formula; space group; case; method; result
SnSi₄; Cm, monoclinic; Siᵢ[0], calculated in a cell of 30 atoms; r2SCAN; largest displacement magnitude among host-lattice atoms 2.356 angstrom
KP (potassium monophosphide); P2₁2₁2₁, orthorhombic; (100) surface plane, 9.0 Å thick layer; HSE06; calculated direct gap Eg,dir 0.443 eV